Calculated properties

B2Ni3Sm in P6/mmm, #191 by PBEsol+SOC -> magnetization M 1.0 μB/atom
K8NaLi3As4 in Imm2, on the lattice of K8NaLi3P4 by evGW0@PBEsol -> calculated E_g^dir 1.088 eV
TiNb2MoS8 in Imm2, on the lattice of ZrNb2MoS8 by r²SCAN+D3(BJ) -> average distance from each atom to its closest neighbor 2.452 Å, average Ti-site bond length (6 nearest neighbors) 2.458 Å
CeGa in Cmcm, #63, +1% biaxial strain in the (001) plane by PET-OMat-S (machine-learned potential) -> volume per atom 26 Å3/atom
aluminum arsenate (AlAsO4) in C2221, #20 by PBEsol -> shear sound speed (polycrystalline) 2.747 km/s, elastic Debye temperature θ_D 355.0 K
Ni7Ag2 in P-62m, on the lattice of Ni7Cu2 by EAM (force field) -> modulus of rigidity (Hill average) 32.75 GPa, E_VRH 93.33 GPa, stiffness matrix element C11 284.0 GPa, stiffness matrix element C12 200.0 GPa, stiffness matrix element C13 126.4 GPa, stiffness matrix element C33 392.4 GPa
SrNi2O3 in Cmmm by WC (remark: doubtful) -> magnetization M 0.1 μB/atom
zinc iodide (ZnI2), sheet by HSE06@PBE -> VBM depth below vacuum 6.6 eV
FeGaNi2 in P4/mmm, #123, at 2.5 GPa by PBEsol+DMFT -> calculated E_gap 0.0 eV
CoHf4Zr in P4/mmm, #123, +2.4% uniaxial strain along [001] by r²SCAN+SOC -> D(E) averaged from about 0.2 eV below to about 0.2 eV above E_F 1.069 states/eV per atom
BaSrTiRuO6 in F-43m by r2SCAN -> D(E) averaged from about 0.2 eV below to about 0.2 eV above E_F 0.215 states/eV per atom, spin polarization P close to the Fermi level -100 %, largest single-site spin moment (m_max) 1.249 μB
Ca8Cu in Fm-3m by PET-OMat-S (machine-learned potential) -> modulus of rigidity (Hill average) 8.40 GPa, E_VRH 21.87 GPa, stiffness matrix element C11 26.21 GPa, stiffness matrix element C12 14.51 GPa, stiffness matrix element C44 10.70 GPa, Poisson's ratio (Voigt–Reuss–Hill average) 0.302